WO2Cl2 + Si2Cl6 → WO2(SiCl3)Cl + SiCl4 silylation transition state in the gas phase, on the singlet potential energy surface by ωB97X-D3(BJ) -> Si···Cl separation in the nascent bond 2.42 Å, Si–Cl Mayer bond order (forming bond) 0.57
the product complex of the gas-phase ligand exchange WH(O)2Cl + SiH4 → WH2(O)2 + SiH3Cl, singlet by ωB97X-D3(BJ) -> Si-Cl bond distance (bond that forms during the reaction) 2.11 Å, MBO(Si–Cl) for the bond formed during the reaction 0.94
VCl4 + Si2Cl6 → V(SiCl3)Cl3 + SiCl4 silylation transition state in the gas phase, S = 1/2 pathway by ωB97X-D3(BJ) -> Si···Cl separation in the nascent bond 2.24 Å, Si–Cl Mayer bond order (forming bond) 0.74